β-Si₃N₄(0001) (NH₂: 6.0/nm², NH: 6.0/nm²), reaction N-H* + SiMe2(OMe)2 → N-SiMe2(OMe)* + MeOH (first ligand exchange), 1.50 nm² cell by r²SCAN+rVV10 => position of the slab's highest filled level on the vacuum scale prior to the reaction step -4.24 eV, energy of the slab's lowest unoccupied state relative to the vacuum level before reaction -0.54 eV, surface-normal dipole of the simulation cell at the TS minus that of the surface before reaction (positive outwards) -0.25 e Å
a free-standing (110) film of 6 cation layers cut from tetragonal (P42/nmc) Hf0.5Zr0.5O2, indexed on a 3.6 × 3.6 × 5.2 Å cell, Hf and Zr in alternate planes, with 1 × (3 O replaced by 2 N) on each face per 26 Å² cell by HSE06 on r²SCAN+rVV10 geometries (remark: not checked against measurements; it may have no barrier to the lower form; only metastable) => surface energy γ (mean of both faces, relative to the crystal and free NH3 and H2O at 0 K) 4.64 J/m^2, energy with respect to the bulk monoclinic (P21/c) phase and isolated NH₃ and H₂O molecules at 0 K 1391.3 meV per cation, absolute vacuum-level difference between the two surfaces 1.74 eV
aminated monoclinic HfO2(001), with 3.8 bridging NH2 and 3.8 bridging OH per nm², then modified (added HF: 0.9 per nm²), recoil ejection of Hf(NH3) from the surface, kick along the outward normal to the group Hf(NH3) as a whole, which has 5 Hf-O and 1 Hf-F bonds to the surface and whose Hf lies 2.72 Å below the highest atom, 1.06 nm² cell at 0 K by DFT-r2SCAN (remark: not checked against measurements) => ΔE for removal of neutral Hf(NH₃) to infinity (all atoms frozen) 24.87 eV
rearranged form of amorphous SiO2 with F, one impact of a neutral 15 eV Ar atom, incident along the normal, aimed at a point 0.1 Å from the highest atom, which is F, on a line that passes 0.10 Å from F 0.8 Å above the top and 1.02 Å from Si 0.4 Å below the top, slab at 0 K by r²SCAN+rVV10 on r²SCAN geometries (remark: not checked against measurements; a longer run might end differently; one trajectory, not a mean; a learned potential made the glass) => lasting energy change of the relaxed slab holding the Ar and whatever left it, at rest, relative to the untouched slab and the free projectile 3.68 eV
N dangling bond with three Ga back bonds close to the interface of HfO₂ on (0001) GaN, 1.1 Å into the GaN from interface 2, the N face, (000-1), of GaN against HfO2, total charge 0, reaction: N• + H2 → N-H + H by RPBE (remark: one path at one site in one model; not checked against measurements) => reaction energy at infinite separation of reactants and products 0.27 eV
MgO (Fm-3m), vanadium (V, which isn't a vacancy) on Mg's site, net spin 0 μB at charge +3 and 1 μB at charge +2 by DFT-HSE06 (remark: such values missed their lab check) => energy released on relaxing charge state +3 from the equilibrium geometry of charge state +2 to its own 1.10 eV, electron–phonon coupling strength (Huang–Rhys factor) in charge state +3, from the geometry of charge state +2 14, ħΩ (charge +3, +3/+2 configuration coordinate) 71 meV, energy released on relaxing charge state +2 from the equilibrium geometry of charge state +3 to its own 1.13 eV, electron–phonon coupling strength (Huang–Rhys factor) in charge state +2, from the geometry of charge state +3 15, ħΩ (charge +2, +3/+2 configuration coordinate) 69 meV
β-PbF₂(111) surface, ligand transfer F* + AlCl(CH3)2 → Cl* + AlF(CH3)2, which hands Cl to a top Pb atom (originally bonded to 7 F), 1.35 nm² cell by r²SCAN+rVV10 (remark: may include a rearrangement of the surface) => final-state Cl-Pb distance between the intended bonding atoms 3.07 Å
amorphous In-Ga-O with In:Ga = 2:1, O atom (of a hydroxyl; neighbours In at 2.21 Å (which has 6 O), In at 2.27 Å (5 O), In at 2.33 Å (5 O); H at 0.973 Å; 0.97 Å from the defect) at interstitial H (charge -1; as a hydroxyl; nearest metals In at 2.6 Å, In at 2.6 Å, In at 2.8 Å, In at 2.9 Å and In at 3.3 Å) by HSE06 ΔSCF on r²SCAN geometries (remark: a learned potential made the glass; metals trap two of the electrons, and in HSE06 such forms are almost never as stable as charge +1; without the cell's charged background, about 0.2 eV higher per unit of positive charge) => ΔBE(O 1s) relative to the O mean in the defect-free film 1.48 eV
trigonal Cu₂Al₃ (P3̄m1), isolated 1.23 nm thick (112̄0) slab, 6 atomic layers by DFT-r2SCAN => relaxed d_1,2 (top layer = 1) 2.084 Å, relaxed d_2,3 (top layer = 1) 2.084 Å, relaxed d_3,4 (top layer = 1) 2.080 Å
amorphous 5:1:6 indium-gallium-zinc oxide, O atom (bonded to 1 In, 1 Ga and 2 Zn; 3.39 Å from the defect) at an O vacancy holding two H (charge +2; as one H on metal and a hydroxyl; the missing O was bonded to 4 Zn; nearest metals Zn at 1.9 Å, Zn at 1.9 Å, Zn at 2.0 Å, Zn at 2.0 Å and Ga at 3.6 Å) by HSE06 on r²SCAN geometries (remark: such values missed their lab check; a learned potential made the glass) => C_Q (e²qQ/h) of ¹⁷O -1.40 MHz
amorphous GeSe2, one HF molecule, at one cell's lowest site, centred 3.02 Å from the nearest atom of the undisturbed glass, closest contact H to Se 2.25 Å, at rest by r²SCAN+rVV10 (remark: a learned potential made the glass) => ω_harm of the guest (highest mode, fixed host) 3480 cm-1, 2nd highest harmonic normal-mode frequency of the gas species with the glass network fixed 560 cm-1, harmonic wavenumber ν̃ of the 3rd highest guest mode in a rigid glass matrix 510 cm-1, 4th highest harmonic normal-mode frequency of the gas species with the glass network fixed 160 cm-1, 5th highest harmonic normal-mode frequency of the gas species with the glass network fixed 60 cm-1, 6th highest harmonic normal-mode frequency of the gas species with the glass network fixed 50 cm-1
Si(110) slab with H atoms on the remaining surface sites, band of the Si-H stretch of SiH bonded to three Si (4 modes per cell) beside the reacting site before the step BCl3(g) → BCl2* + Cl* (at two bonded surface atoms (bare Si and bare Si)), 1.3 nm² cell by DFT-PBEsol (remark: not checked against measurements; rough, from few k-points) => per-cell infrared absorption intensity summed over x and y in the surface plane 290 km/mol
Al₃O₃N glass, reaction Al-N + NH3 → Al-NH2 + H-N of one molecule with one Al-N bond, at one 2.04 Å bond picked for a low transition state, with the attacked Al bonded to 1 O and 3 N, and the leaving N to 4 Al at angles of 107°, 110° and 112° to the bond by r²SCAN on r²SCAN+rVV10 geometries (remark: barely checked against measurements; a learned potential made the glass; other bonds change too; probably about 0.2 eV too low, to judge by coupled cluster on molecules; the search is unsure in glasses with a metal; includes the molecule's move from another atom, where it may react more easily; next to no barrier is left with zero-point energy) => barrier to reaction from the molecule's energetically most favourable state beside the bond 0.03 eV
clean aluminum (111) surface, ordered monolayer of the thiol C12H26S (R-SH → RS* + ½ H2, R = dodecyl), 4.15 molecules per nm², 2 per cell by BEEF-vdW on rev-vdW-DF2 geometries (remark: not checked against measurements) => Φ_bare 4.27 eV
ferroelectric Pca2_1 Hf₀.₅Zr₀.₅O₂(001) film sandwiched between W-terminated WN(0001) electrodes under short-circuit conditions, 8 cation planes thick, ordered alloy, NiAs-type WN strained to fit the film, abrupt single-domain model, polarization counted from cubic fluorite by r²SCAN+rVV10 (remark: this method missed its lab check; the electrode is strained by up to 7.2%; sensitive to spin; includes any change in the interface's bonding) => ferroelectric modulation of the electron barrier height (polarisation away from minus towards the electrode) -0.16 eV, effective screening length λ_eff -0.013 Å
amorphous 10:1:1 indium-gallium-zinc oxide, O atom (neighbours In at 2.05 Å (which has 5 O), In at 2.09 Å (5 O), In at 2.18 Å (5 O); 2.56 Å from the defect) at an O vacancy holding one H (charge +1; as H on metal; the missing O was bonded to 3 In and 1 Ga; nearest metals Ga at 1.8 Å, In at 2.2 Å, In at 2.5 Å, In at 2.8 Å and In at 3.6 Å) by HSE06 on r²SCAN geometries (remark: such values missed their lab check; a learned potential made the glass; the structure isn't a minimum in HSE06) => C_Q (e²qQ/h) of ¹⁷O 5.98 MHz, asymmetry η_Q of the quadrupole coupling tensor 0.80